First-principles data

cubic Nb3Al2C (P4132), Se_{C}, 1 out of 4 | MS1 | substitution energy: 1.40 eV
Ir3Al4 (C2/m) | DFT (LDA) | density of states within about 0.4 eV of the Fermi level: 0.390 states/eV per atom